DFT results

1. monoclinic In₂Al₃BN₆ in Cm, fixed Ga₂Al₃BN₆ cell: DFT-r2SCAN (remark: doubtful) orientationally averaged effective hole mass (harmonic average) 1.232 m_e
2. SnGeTe2, sheet: DFT-PBEsol orientationally averaged effective hole mass (harmonic average) 0.088 m_e
3. BaSc2ZrO6 in P4/mmm: DFT-PBE (remark: doubtful) orientationally averaged effective hole mass (harmonic average) 0.955 m_e
4. low kalsilite (KAlSiO₄): GLLB-SC orientationally averaged effective hole mass (harmonic average) 2.674 m_e